Simulation summary

SrHgSi [P63/mmc], +2.4% uniaxial strain along [0001], other dimensions held | r2SCAN | lowest optical phonon at the zone centre (negative if imaginary) 49.03 cm⁻¹
trigonal tin ditelluride [P-3m1, No. 164] | BEEF-vdW | lowest optical phonon at the zone centre (negative if imaginary) 90.30 cm⁻¹